When C4H14Cl2N2S2Te in P-1, no. 2 is calculated with r²SCAN+rVV10, the stiffness coefficient c44 is 6.9 GPa, the stiffness coefficient c55 is 5.5 GPa, the stiffness coefficient c66 is 4.8 GPa, the stiffness coefficient c14 is 0.5 GPa, the stiffness coefficient c15 is 2.5 GPa and the stiffness coefficient c16 is 0.2 GPa.